Relaxed structures from a DFT study of the aqueous equilibrium [Ce(H2O)8]³⁺ + C6H12NO4⁻ ⇌ [Ce(C6H12NO4)(H2O)4]²⁺ + 4 H2O; ligand, in any protonation state: bicinate

They can include metastable forms and fragments. Learned potentials proposed many of the starting structures.

A dissolved species (6 C, 1 Ce, 22 H, 1 N and 9 O atoms, charge +2, doublet), relaxed in B3LYP-D4 in a continuum of water:
39
pbc="F F F"
Ce 0.738 0.441 -0.744
N -1.316 -0.21 1.014
C -2.114 -1.316 0.434
C -1.265 -2.427 -0.147
O -0.402 -1.849 -1.139
C -0.688 -0.635 2.285
C 0.355 0.329 2.808
O 1.401 0.434 1.83
C -2.153 0.988 1.199
C -1.425 2.32 1.004
O -0.384 2.309 0.259
O -1.91 3.344 1.518
H -2.731 -0.895 -0.371
H -2.798 -1.749 1.188
H -0.658 -2.936 0.618
H -1.925 -3.174 -0.615
H -0.205 -1.608 2.124
H -1.463 -0.772 3.063
H -0.065 1.325 3.014
H 0.764 -0.067 3.751
H -2.654 0.985 2.182
H -2.945 0.987 0.436
O 3.161 1.381 -0.468
O -1.316 0.643 -2.3
O 2.397 -1.484 0.051
O 1.83 -0.557 -2.892
O 1.159 2.451 -2.361
H -1.581 -0.213 -2.673
H 2.368 -1.319 1.009
H 3.428 1.961 -1.198
H 1.232 -0.973 -3.534
H 0.447 3.11 -2.389
H -1.238 1.248 -3.054
H 2.024 1.134 2.08
H 3.862 0.714 -0.396
H 2.048 -2.382 -0.064
H 0.174 -2.531 -1.517
H 1.328 2.216 -3.287
H 2.519 -1.219 -2.721

A dissolved species (6 C, 1 Ce, 20 H, 1 N and 8 O atoms, charge +2, doublet), relaxed in B3LYP-D4 in a continuum of water:
36
pbc="F F F"
Ce -1.103 -0.081 -0.61
N 1.07 0.857 0.817
C 1.143 0.143 2.112
C 0.997 -1.362 1.998
O -0.174 -1.638 1.212
C 2.292 0.721 -0.015
C 2.354 -0.528 -0.873
O 1.147 -0.589 -1.652
C 0.795 2.287 1.042
C 0.141 2.967 -0.163
O -0.563 2.217 -0.931
O 0.272 4.193 -0.309
H 0.32 0.521 2.734
H 2.09 0.368 2.636
H 1.873 -1.837 1.535
H 0.877 -1.783 3.009
H 3.195 0.765 0.62
H 2.329 1.586 -0.692
H 2.457 -1.45 -0.286
H 3.223 -0.45 -1.544
H 1.703 2.841 1.336
H 0.072 2.386 1.866
O -3.667 -0.209 -1.041
O -1.471 0.214 -3.151
O -1.365 -2.494 -1.561
O -2.288 0.585 1.584
H -0.258 -2.59 1.051
H 1.178 -1.339 -2.267
H -4.194 -0.753 -0.434
H -3.938 -0.481 -1.933
H -1.417 -0.598 -3.68
H -0.876 0.844 -3.588
H -0.64 -3.119 -1.402
H -2.174 -2.975 -1.321
H -2.162 -0.003 2.345
H -3.238 0.783 1.558

A dissolved species (6 C, 1 Ce, 18 H, 1 N and 7 O atoms, charge +2, doublet), relaxed in B3LYP-D4 in a continuum of water:
33
pbc="F F F"
Ce 0.719 -0.877 -0.854
N -1.101 0.862 0.248
C -1.491 0.448 1.616
C -1.482 -1.062 1.765
O -0.182 -1.587 1.432
C -0.465 2.199 0.232
C 0.918 2.203 0.849
O 1.709 1.205 0.178
C -2.259 0.847 -0.66
C -1.862 0.764 -2.134
O -2.645 1.187 -2.998
O -0.734 0.202 -2.39
H -0.772 0.868 2.331
H -2.486 0.848 1.881
H -1.752 -1.35 2.791
H -2.185 -1.546 1.072
H -0.384 2.522 -0.816
H -1.096 2.94 0.757
H 0.895 1.98 1.927
H 1.374 3.195 0.709
H -2.862 -0.053 -0.461
H -2.913 1.721 -0.497
O 0.004 -3.303 -1.131
O 2.528 -0.482 -2.612
O 2.828 -1.902 0.247
H 0.451 -1.374 2.137
H 2.605 1.174 0.547
H 0.375 -3.835 -1.853
H 0.013 -3.878 -0.348
H 3.454 -0.625 -2.358
H 2.517 0.365 -3.088
H 2.686 -2.333 1.105
H 3.594 -1.32 0.378

A dissolved species (6 C, 1 Ce, 24 H, 1 N and 10 O atoms, charge +2, doublet), relaxed in B3LYP-D4 in a continuum of water:
42
pbc="F F F"
Ce 0.917 0.762 -0.068
N -1.509 -0.844 0.227
C -1.369 -1.336 1.619
C -0.086 -2.079 1.92
O 1.016 -1.275 1.478
C -1.518 -1.927 -0.787
C -0.153 -2.39 -1.26
O 0.6 -1.232 -1.652
C -2.809 -0.128 0.181
C -3.1 0.618 -1.134
O -2.502 1.734 -1.319
O -3.918 0.125 -1.937
H -1.43 -0.455 2.274
H -2.215 -2.003 1.878
H -0.022 -2.237 3.008
H -0.05 -3.063 1.432
H -2.087 -2.801 -0.419
H -2.05 -1.547 -1.667
H 0.407 -2.949 -0.499
H -0.295 -3.05 -2.13
H -2.818 0.607 0.998
H -3.63 -0.845 0.36
O 3.368 0.437 0.789
O 1.06 1.511 2.447
O 2.036 3.092 -0.104
O 2.75 0.585 -1.935
O -0.832 2.481 0.527
O -0.008 1.718 -2.275
H 1.861 -1.719 1.646
H 1.446 -1.498 -2.045
H 3.815 -0.368 0.481
H 3.439 0.412 1.756
H 1.501 0.877 3.035
H 1.49 2.363 2.617
H 2.788 3.182 -0.711
H 1.428 3.81 -0.343
H 2.503 0.922 -2.81
H 3.598 1.009 -1.728
H -1.582 2.269 -0.111
H -1.187 2.364 1.421
H -0.986 1.728 -2.123
H 0.134 1.138 -3.038

A dissolved species (6 C, 1 Ce, 22 H, 1 N and 9 O atoms, charge +2, doublet), relaxed in B3LYP-D4 in a continuum of water:
39
pbc="F F F"
Ce -0.226 -0.482 1.005
N 0.073 1.102 -1.32
C 1.493 1.514 -1.391
C 2.057 1.987 -0.064
O 1.951 0.959 0.936
C -0.288 0.299 -2.51
C 0.23 -1.125 -2.425
O -0.282 -1.786 -1.256
C -0.816 2.263 -1.166
C -1.059 2.698 0.281
O -0.891 1.815 1.192
O -1.457 3.858 0.493
H 1.619 2.318 -2.142
H 2.088 0.655 -1.727
H 1.524 2.863 0.328
H 3.112 2.27 -0.194
H -1.385 0.265 -2.578
H 0.086 0.769 -3.44
H 1.324 -1.164 -2.339
H -0.061 -1.683 -3.328
H -0.462 3.13 -1.751
H -1.812 2.001 -1.554
O -1.195 -2.912 1.329
O 0.998 -0.748 3.291
O 1.817 -2.122 0.686
O -2.7 -0.425 0.118
O -1.871 -0.46 3.033
H 1.924 -1.039 3.264
H -1.851 -1.226 3.629
H 2.631 -1.992 1.197
H -2.818 0.056 -0.716
H -1.423 -3.139 2.244
H 0.575 -1.305 3.963
H 2.684 0.333 0.827
H -2.792 -0.394 2.735
H -1.214 -2.016 -1.399
H -0.608 -3.625 1.029
H -3.081 -1.303 -0.042
H 2.106 -2.21 -0.236

A dissolved species (6 C, 1 Ce, 20 H, 1 N and 8 O atoms, charge +2, doublet), relaxed in B3LYP-D4 in a continuum of water:
36
pbc="F F F"
Ce 0.574 -1.08 0.417
N -0.988 1.116 -0.294
C -0.518 2.273 0.501
C -0.308 1.937 1.966
O 0.655 0.877 2.115
C -0.799 1.369 -1.74
C -0.822 0.087 -2.552
O 0.202 -0.823 -2.1
C -2.392 0.79 0.018
C -2.589 -0.258 1.113
O -1.609 -1.052 1.345
O -3.692 -0.325 1.682
H 0.439 2.61 0.078
H -1.232 3.115 0.424
H -1.231 1.59 2.45
H 0.038 2.831 2.506
H 0.177 1.856 -1.875
H -1.57 2.062 -2.129
H -1.774 -0.451 -2.444
H -0.675 0.311 -3.618
H -2.963 1.697 0.276
H -2.875 0.358 -0.871
O 2.138 -1.757 2.326
O 2.411 -2.596 -0.685
O -0.31 -3.507 0.2
O 2.479 0.47 -0.419
H 0.034 -4.068 -0.514
H 2.343 -1.108 3.018
H 2.175 1.326 -0.762
H 2.115 -3.19 -1.393
H 3.142 0.69 0.254
H 1.054 -0.578 -2.498
H 3.111 -2.056 -1.086
H 1.55 1.247 2.043
H -1.276 -3.588 0.152
H 2.984 -2.174 2.095

A dissolved species (6 C, 1 Ce, 22 H, 1 N and 9 O atoms, charge +2, doublet), relaxed in B3LYP-D4 in a continuum of water:
39
pbc="F F F"
Ce -0.603 -1.211 0.43
N 0.78 1.433 -0.133
C 0.594 2.166 -1.41
C -0.83 2.424 -1.863
O -1.441 1.226 -2.386
C 2.215 1.073 -0.053
C 2.585 0.118 1.064
O 1.942 -1.16 0.902
C 0.387 2.293 0.994
C -0.067 1.582 2.266
O -0.53 0.392 2.148
O -0.025 2.207 3.34
H 1.106 1.603 -2.202
H 1.101 3.149 -1.342
H -0.798 3.178 -2.662
H -1.463 2.818 -1.052
H 2.495 0.605 -1.007
H 2.831 1.988 0.057
H 2.293 0.487 2.055
H 3.677 -0.022 1.068
H 1.188 3.01 1.25
H -0.487 2.894 0.7
O -2.69 -2.315 1.484
O -2.679 -0.05 -0.407
O -0.365 -3.629 -0.521
O 0.007 -1.056 -2.05
O 0.058 -2.713 2.464
H -0.218 -3.643 2.452
H -2.573 -3.144 1.974
H 0.243 -3.758 -1.266
H -0.484 -0.268 -2.383
H -1.975 1.444 -3.164
H -2.381 0.445 -1.214
H -3.434 -0.595 -0.677
H -3.457 -2.46 0.907
H 2.388 -1.658 0.197
H 1.028 -2.733 2.511
H -0.136 -4.319 0.121
H -0.284 -1.804 -2.594

A dissolved species (6 C, 1 Ce, 18 H, 1 N and 7 O atoms, charge +2, doublet), relaxed in B3LYP-D4 in a continuum of water:
33
pbc="F F F"
Ce -0.36 1.329 -0.603
N 0.811 -0.937 0.476
C 0.496 -0.974 1.923
C 0.68 0.383 2.577
O -0.149 1.373 1.933
C 0.205 -2.096 -0.219
C 0.197 -1.934 -1.727
O -0.541 -0.755 -2.111
C 2.266 -0.871 0.241
C 2.698 0.054 -0.896
O 1.865 0.966 -1.253
O 3.832 -0.081 -1.38
H -0.553 -1.281 2.036
H 1.118 -1.723 2.448
H 0.429 0.327 3.645
H 1.713 0.746 2.486
H -0.833 -2.196 0.131
H 0.739 -3.029 0.041
H -0.255 -2.82 -2.194
H 1.209 -1.817 -2.138
H 2.687 -1.876 0.071
H 2.767 -0.471 1.135
O -2.505 0.246 0.249
O -0.964 3.724 0.077
O -1.896 2.004 -2.531
H -2.755 2.407 -2.328
H -1.669 4.202 -0.389
H -3.155 0.001 -0.429
H -1.044 1.346 2.309
H -1.485 -0.975 -2.168
H -2.392 -0.548 0.795
H -1.085 3.927 1.019
H -2.072 1.349 -3.226

A dissolved species (6 C, 1 Ce, 20 H, 1 N and 8 O atoms, charge +2, doublet), relaxed in B3LYP-D4 in a continuum of water:
36
pbc="F F F"
Ce -0.822 -0.249 -0.819
N 1.235 0.454 0.915
C 1.328 -0.583 1.97
C -0.035 -0.975 2.51
O -0.888 -1.439 1.445
C 0.93 1.777 1.51
C 0.303 2.754 0.534
O -0.906 2.206 -0.027
C 2.46 0.499 0.1
C 2.244 0.945 -1.348
O 1.078 0.75 -1.847
O 3.206 1.413 -1.979
H 1.968 -0.245 2.807
H 1.801 -1.472 1.529
H -0.557 -0.127 2.973
H 0.075 -1.764 3.268
H 1.848 2.225 1.936
H 0.224 1.631 2.338
H 0.961 2.985 -0.314
H 0.076 3.698 1.051
H 2.872 -0.519 0.026
H 3.236 1.13 0.566
O -1.368 -0.478 -3.323
O -3.27 0.642 -1.028
O 0.752 -2.231 -1.273
O -2.316 -2.393 -0.952
H -3.969 -0.025 -0.933
H -3.008 -2.504 -0.281
H -0.617 -0.621 -3.921
H 1.5 -2.06 -1.866
H 0.357 -3.062 -1.581
H -2.753 -2.561 -1.801
H -2.045 -1.115 -3.602
H -1.632 2.309 0.611
H -0.718 -2.38 1.28
H -3.55 1.388 -0.474

A dissolved species (6 C, 1 Ce, 22 H, 1 N and 9 O atoms, charge +2, doublet), relaxed in B3LYP-D4 in a continuum of water:
39
pbc="F F F"
Ce -0.849 0.297 -0.643
N 1.125 -0.571 1.156
C 1.6 -1.904 0.722
C 1.918 -1.962 -0.758
O 0.759 -1.51 -1.478
C 2.24 0.403 1.155
C 1.786 1.845 1.124
O 1.009 2.023 -0.068
C 0.482 -0.648 2.477
C -0.639 0.369 2.704
O -1.246 0.806 1.664
O -0.942 0.672 3.872
H 0.805 -2.628 0.941
H 2.499 -2.213 1.289
H 2.148 -3.003 -1.035
H 2.782 -1.335 -1.027
H 2.887 0.245 2.037
H 2.854 0.227 0.262
H 2.67 2.502 1.098
H 1.187 2.116 2.007
H -0.002 -1.631 2.578
H 1.22 -0.566 3.294
O -3.465 0.466 -0.577
O -1.764 -1.962 0.298
O -1.605 2.808 -0.859
O 0.135 1.348 -2.839
O -1.937 -0.931 -2.696
H -1.343 -1.226 -3.404
H 0.372 0.71 -3.53
H -2.004 3.059 -1.707
H -3.79 1.06 0.118
H -2.353 -1.871 1.064
H -2.262 -2.489 -0.346
H 0.927 -1.531 -2.433
H -2.651 -0.451 -3.144
H -3.882 -0.39 -0.39
H 0.604 2.905 -0.085
H -2.226 3.12 -0.182
H 0.952 1.84 -2.656

A dissolved species (6 C, 1 Ce, 20 H, 1 N and 8 O atoms, charge +2, doublet), relaxed in B3LYP-D4 in a continuum of water:
36
pbc="F F F"
Ce 0.683 -0.578 -0.797
N -0.792 0.85 1.05
C -2.16 0.988 0.499
C -2.169 1.493 -0.929
O -1.349 0.61 -1.717
C -0.822 0.04 2.288
C 0.547 -0.45 2.707
O 1.067 -1.264 1.641
C -0.152 2.159 1.279
C 1.33 2.231 0.909
O 1.774 1.346 0.095
O 2.011 3.163 1.37
H -2.775 1.665 1.121
H -2.628 -0.005 0.528
H -1.779 2.519 -1.011
H -3.201 1.483 -1.309
H -1.263 0.618 3.121
H -1.469 -0.83 2.107
H 1.241 0.38 2.912
H 0.453 -1.052 3.624
H -0.637 2.923 0.655
H -0.279 2.485 2.325
O 2.129 0.387 -2.706
O 0.139 -1.823 -3.036
O -1.111 -2.392 -0.318
O 2.75 -2.12 -0.796
H 1.759 0.329 -3.601
H 3.218 -2.205 -1.643
H -0.965 -3.247 -0.753
H -0.748 -2.217 -3.076
H -1.346 0.887 -2.647
H 1.983 -1.521 1.833
H -1.219 -2.601 0.624
H 2.392 1.314 -2.593
H 2.642 -3.028 -0.47
H 0.745 -2.538 -3.287

A dissolved species (6 C, 1 Ce, 24 H, 1 N and 10 O atoms, charge +2, doublet), relaxed in B3LYP-D4 in a continuum of water:
42
pbc="F F F"
Ce 1.074 0.165 0.655
N -1.069 -0.693 -1.002
C -2.406 -0.866 -0.367
C -3.249 0.36 -0.071
O -2.653 1.209 0.923
C -1.141 0.255 -2.136
C 0.202 0.565 -2.772
O 1.12 1.115 -1.813
C -0.655 -2.039 -1.448
C 0.843 -2.265 -1.643
O 1.208 -3.183 -2.401
O 1.64 -1.535 -0.961
H -3.039 -1.485 -1.033
H -2.258 -1.441 0.559
H -4.212 -0.013 0.311
H -3.456 0.948 -0.978
H -1.558 1.2 -1.767
H -1.822 -0.13 -2.92
H 0.05 1.283 -3.591
H 0.68 -0.324 -3.202
H -1.19 -2.331 -2.369
H -0.945 -2.761 -0.668
O -0.799 -0.015 2.453
O 0.846 -2.172 1.792
O 2.769 2.127 0.294
O 3.517 -0.76 1.017
O 1.972 0.913 3.02
O -0.246 2.394 0.689
H -1.594 0.43 2.074
H 3.691 -1.129 1.897
H 2.926 1.077 3.079
H -1.192 2.114 0.65
H 3.399 1.969 -0.427
H 1.63 -2.742 1.822
H -3.326 1.816 1.269
H 3.578 -1.515 0.409
H 1.555 1.708 3.388
H 3.319 2.297 1.075
H -0.126 3.053 -0.011
H 0.511 -2.134 2.702
H -0.595 0.459 3.274
H 1 2.076 -1.773

A dissolved species (6 C, 1 Ce, 18 H, 1 N and 7 O atoms, charge +2, doublet), relaxed in B3LYP-D4 in a continuum of water:
33
pbc="F F F"
Ce 0.626 -1.1 0.633
N 0.062 1.068 -0.946
C -1.382 1.067 -1.268
C -1.865 -0.285 -1.752
O -1.457 -1.267 -0.783
C 0.451 2.279 -0.188
C -0.047 2.281 1.242
O 0.446 1.086 1.877
C 0.896 0.956 -2.153
C 2.264 0.324 -1.885
O 2.333 -0.491 -0.892
O 3.207 0.576 -2.649
H -1.934 1.329 -0.357
H -1.618 1.831 -2.032
H -2.963 -0.272 -1.832
H -1.449 -0.552 -2.736
H 0.088 3.19 -0.698
H 1.55 2.326 -0.173
H 0.346 3.168 1.761
H -1.146 2.299 1.304
H 1.025 1.933 -2.648
H 0.408 0.291 -2.88
O 1.966 -1.559 2.751
O 0.438 -3.621 0.352
O -1.325 -1.697 2.241
H -2.192 -1.336 1.996
H 2.091 -0.844 3.396
H 0.679 -4.007 -0.507
H -0.406 -4.037 0.595
H -1.213 -1.481 3.18
H 1.753 -2.35 3.274
H 0.154 1.046 2.802
H -1.787 -2.147 -1.025

A dissolved species with 12 outer waters (6 C, 1 Ce, 46 H, 1 N and 21 O atoms, charge +2, doublet), relaxed in B3LYP-D4 in a continuum of water:
75
pbc="F F F"
Ce -1.216 1.198 -0.201
N -2.953 0.303 1.782
C -3.924 -0.651 1.198
C -3.263 -1.702 0.328
O -2.451 -1.024 -0.64
C -2.158 -0.366 2.837
C -0.889 0.368 3.201
O -0.075 0.485 2.028
C -3.643 1.496 2.299
C -2.822 2.787 2.253
O -1.897 2.855 1.368
O -3.128 3.716 3.021
H -4.632 -0.078 0.584
H -4.509 -1.158 1.988
H -2.637 -2.395 0.911
H -4.045 -2.288 -0.179
H -1.877 -1.364 2.478
H -2.773 -0.501 3.746
H -1.089 1.369 3.614
H -0.353 -0.21 3.971
H -4.019 1.336 3.325
H -4.519 1.697 1.663
O 1.119 2.27 -0.051
O -3.458 1.855 -1.272
O 0.863 -1.741 0.644
O 0.327 -0.388 -1.626
O -0.852 2.636 -2.336
H -4.263 1.498 -0.869
H 0.506 -1.057 1.254
H 1.502 2.509 -0.933
H -0.225 -0.85 -2.305
H -1.277 3.508 -2.32
H -3.395 1.455 -2.176
H 0.785 0.924 2.289
H 1.811 1.784 0.423
H 0.832 -2.6 1.125
H -2.08 -1.657 -1.272
H 0.106 2.798 -2.544
H 0.55 -1.06 -0.938
O 1.239 -4.047 2.07
H 0.733 -4.873 2.097
H 2.139 -4.278 1.721
O 1.802 2.84 -2.599
H 2.35 3.588 -2.937
H 2.148 2.004 -2.989
O 0.806 -0.815 -5.429
H 1.267 -1.554 -5.855
H 1.447 -0.454 -4.77
O 3.784 -4.273 1.135
H 3.823 -3.344 0.805
H 3.917 -4.828 0.351
O 3.688 -0.729 3.165
H 3.754 -1.017 2.227
H 3.042 -1.357 3.57
O 2.316 0.26 -3.37
H 3.169 -0.152 -3.162
H 1.695 -0.024 -2.651
O 1.823 -2.472 4.267
H 1.023 -1.982 4.512
H 1.542 -3.069 3.534
O 3.563 -1.6 0.513
H 3.897 -1.12 -0.259
H 2.572 -1.556 0.467
O 2.175 1.496 2.968
H 2.795 0.718 3.04
H 2.68 2.199 2.534
O -2.648 0.976 -3.721
H -1.905 1.559 -3.458
H -2.253 0.077 -3.714
O 3.25 5.004 -3.462
H 3.383 5.043 -4.423
H 4.146 5.045 -3.091
O -1.169 -1.399 -3.663
H -0.494 -1.3 -4.384
H -1.481 -2.316 -3.705

A dissolved species with 12 outer waters (6 C, 1 Ce, 46 H, 1 N and 21 O atoms, charge +2, doublet), relaxed in B3LYP-D4 in a continuum of water:
75
pbc="F F F"
Ce -0.169 0.352 0.029
N -2.39 -0.066 1.684
C -3.221 -1.117 1.053
C -2.41 -2.32 0.603
O -1.37 -1.885 -0.279
C -1.935 -0.506 3.021
C -0.811 0.339 3.581
O 0.276 0.295 2.661
C -3.11 1.215 1.764
C -2.184 2.433 1.755
O -1.156 2.361 1
O -2.47 3.439 2.437
H -3.712 -0.673 0.178
H -4.013 -1.464 1.743
H -1.967 -2.858 1.456
H -3.083 -3.018 0.078
H -1.573 -1.539 2.939
H -2.782 -0.505 3.732
H -1.12 1.381 3.755
H -0.505 -0.078 4.555
H -3.77 1.258 2.647
H -3.743 1.322 0.87
O 2.31 1.24 0.255
O -2.231 0.596 -1.489
O 1.382 -1.584 1.108
O 0.777 -0.673 -2.155
O 0.262 2.388 -1.595
H -2.177 -0.097 -2.182
H 0.955 -1.462 1.975
H 2.432 1.964 -0.378
H 1.135 0.01 -2.771
H 0.579 3.17 -1.084
H -2.284 1.44 -1.996
H 0.927 1.022 2.862
H 3.014 0.582 0.025
H 1.086 -2.451 0.74
H -0.717 -2.615 -0.417
H 0.875 2.217 -2.342
H 1.475 -1.372 -2.087
O -2.036 2.899 -3.028
H -1.796 2.408 -3.843
H -1.19 2.918 -2.525
O -1.517 -1.088 -3.582
H -1.754 -1.987 -3.852
H -0.651 -1.152 -3.11
O 0.568 4.348 0.242
H -0.07 3.736 0.686
H 1.353 4.345 0.809
O 4.007 -2.027 1.87
H 4.187 -1.537 2.687
H 3.042 -1.902 1.702
O 2.754 -2.513 -1.859
H 3.382 -1.903 -1.397
H 3.202 -2.802 -2.667
O 0.645 -3.668 -0.451
H 0.654 -4.636 -0.262
H 1.412 -3.464 -1.027
O 1.955 2.343 2.913
H 1.305 3.081 2.987
H 2.164 2.235 1.965
O -1.036 1.186 -5.038
H -1.214 1.144 -5.99
H -1.283 0.302 -4.671
O 0.538 -6.339 0.157
H 0.631 -6.934 -0.605
H 1.234 -6.623 0.772
O 4.189 -0.65 -0.439
H 5.059 -0.339 -0.733
H 4.337 -1.116 0.423
O 1.419 1.386 -3.844
H 2.196 1.49 -4.412
H 0.627 1.369 -4.436
O 0.038 4.312 3.405
H -0.853 4.079 3.055
H -0.078 4.356 4.366

A dissolved species with 12 outer waters (6 C, 1 Ce, 44 H, 1 N and 20 O atoms, charge +2, doublet), relaxed in B3LYP-D4 in a continuum of water:
72
pbc="F F F"
Ce -0.918 0.058 -0.429
N -1.873 2.292 -1.857
C -1.59 3.469 -1.01
C -2.038 3.285 0.43
O -1.38 2.163 1.034
C -1.15 2.385 -3.142
C -0.998 1.032 -3.813
O -0.281 0.121 -2.963
C -3.318 2.116 -2.069
C -4.021 1.256 -1.019
O -3.297 0.435 -0.361
O -5.257 1.359 -0.898
H -0.503 3.637 -1.019
H -2.075 4.373 -1.426
H -3.122 3.118 0.505
H -1.808 4.198 0.998
H -0.149 2.791 -2.939
H -1.653 3.086 -3.836
H -1.97 0.565 -4.025
H -0.463 1.149 -4.768
H -3.832 3.089 -2.149
H -3.486 1.592 -3.022
O -0.991 -0.853 1.863
O 1.111 -1.639 -0.685
O -2.018 -2.166 -0.944
O 1.407 1.198 0.032
H -1.752 -2.419 -1.857
H -0.843 -0.304 2.672
H 1.366 1.972 0.649
H 0.887 -2.549 -0.998
H 2.022 0.573 0.448
H 0.677 0.42 -2.922
H 1.903 -1.401 -1.217
H -0.535 2.49 1.426
H -1.747 -2.928 -0.369
H -0.628 -1.746 2.086
O -0.303 -2.161 5.21
H 0.413 -2.223 5.861
H -0.337 -1.209 4.953
O 3.657 0.111 2.579
H 3.234 -0.706 2.211
H 4.021 0.577 1.811
O 1.952 1.663 3.951
H 2.401 2.004 4.74
H 2.611 1.08 3.48
O 2.165 1.096 -2.661
H 1.981 1.324 -1.723
H 2.758 0.317 -2.59
O 3.496 -1.262 -2.099
H 3.679 -1.947 -2.761
H 4.286 -1.234 -1.535
O 1.001 3.104 1.897
H 1.389 2.726 2.728
H 1.245 4.041 1.86
O -0.863 -2.523 -3.449
H -1.298 -2.641 -4.306
H -0.579 -1.578 -3.405
O 2.471 -2.167 1.633
H 1.991 -1.969 0.789
H 3.147 -2.82 1.395
O -1.142 -4.304 0.492
H -0.436 -4.429 -0.176
H -0.689 -3.976 1.3
O 0.15 -3.199 2.705
H 0.036 -2.939 3.652
H 1.059 -2.919 2.451
O -0.456 0.419 4.2
H 0.411 0.898 4.165
H -1.095 1.049 4.566
O 0.555 -4.12 -1.734
H 1.322 -4.586 -2.098
H 0.089 -3.712 -2.501

A dissolved species with 12 outer waters (6 C, 1 Ce, 44 H, 1 N and 20 O atoms, charge +2, doublet), relaxed in B3LYP-D4 in a continuum of water:
72
pbc="F F F"
Ce -0.16 -0.175 -0.281
N -1.915 1.944 -0.755
C -1.403 3.089 0.03
C -1.111 2.73 1.477
O -0.179 1.646 1.567
C -1.879 2.242 -2.203
C -1.912 0.98 -3.049
O -0.829 0.104 -2.702
C -3.265 1.558 -0.314
C -3.278 0.544 0.825
O -2.32 -0.303 0.85
O -4.218 0.546 1.646
H -0.474 3.431 -0.445
H -2.124 3.93 0.007
H -2.021 2.43 2.016
H -0.705 3.614 1.992
H -0.945 2.78 -2.409
H -2.716 2.904 -2.496
H -2.846 0.417 -2.899
H -1.849 1.247 -4.114
H -3.865 2.44 -0.033
H -3.793 1.06 -1.141
O 1.113 -1.089 1.731
O 1.562 -1.573 -1.56
O -1.107 -2.552 -0.665
O 1.515 1.635 -1.045
H -0.402 -3.236 -0.725
H 0.585 -0.913 2.551
H 1.47 2.225 -1.842
H 1.6 -2.52 -1.298
H 1.812 2.188 -0.289
H -0.059 0.25 -3.311
H 2.457 -1.188 -1.424
H 0.739 2.012 1.604
H -1.705 -2.841 0.06
H 1.298 -2.061 1.754
O 2.356 2.536 1.403
H 2.735 3.311 1.844
H 2.945 1.766 1.6
O 3.587 0.122 1.628
H 2.734 -0.362 1.753
H 4.16 -0.15 2.36
O 1.59 3.05 -3.338
H 1.408 2.244 -3.878
H 0.859 3.658 -3.528
O -0.811 -3.574 3.469
H -0.627 -2.667 3.801
H -1.538 -3.426 2.82
O 1.215 0.561 -4.409
H 2.111 0.159 -4.259
H 1.006 0.407 -5.342
O 3.74 -0.369 -3.957
H 3.865 -1.305 -4.178
H 3.899 -0.313 -2.991
O -2.7 -2.874 1.57
H -2.691 -1.888 1.473
H -3.632 -3.139 1.551
O -3.062 -0.152 4.067
H -3.545 -0.889 4.469
H -3.524 0.019 3.211
O 1.407 -3.795 1.974
H 2.141 -4.127 2.513
H 0.593 -3.837 2.552
O -0.423 -0.845 3.977
H -1.37 -0.547 3.974
H -0.031 -0.472 4.78
O 3.761 0.05 -1.177
H 3.027 0.709 -1.193
H 3.956 -0.039 -0.219
O 1.153 -4.131 -0.683
H 1.331 -5.013 -1.04
H 1.303 -4.175 0.294
